DFT (r2SCAN) predicts that wurtzite BeS ((0001) plane strained biaxially by +2%) (remark: without LO-TO splitting) has a highest zone-center phonon of 594 cm⁻¹.
rev-vdW-DF2 gives Al7Hf (Fm-3m, No. 225) a calculated band gap of 0.00 eV.
PET-MAD-S 1.6 (machine-learned potential) predicts that CsCl-type AlPd ((001) plane strained biaxially by +2.4%) has a lowest optical phonon at the zone centre (negative if imaginary) of 224.2 cm⁻¹.
DFT (r2SCAN) predicts that Cd2MgTe3 (Cmc21, No. 36) (lattice fixed to that of MgHg2Te3) has a lowest optical phonon at the zone centre (negative if imaginary) of 31.64 cm⁻¹.